A neutral vacancy on the vanadium sublattice (v(V)) in BiZn₂VO₆ [#2] (V-rich chemical potentials) was studied in r2SCAN, where its formation energy without structural relaxation equals 16.53 eV and its ΔM_net equals 1 μ_B. Within r2SCAN, a neutral vacancy on the yttrium sublattice (VY) in YB₂C [#55] (Y-rich chemical potentials) is found to have a formation energy without structural relaxation of 4.40 eV.